DFT results

## amorphous SiO2 with 4.1 F per nm², C atom (bonded to H, C and N; one of 2 alike) of intact adsorbed 1,3-dimethylimidazol-2-ylidene, coverage 0.69 per nm²
PBEsol ΔSCF on r2SCAN+rVV10 geometries results
remark: not checked against measurements; one small patch, and a learned potential made the glass; the surface is metastable, as it has a lower form
core-level C 1s binding-energy shift (relative to C bonded to H, C and N in gaseous IMe): 1.05 eV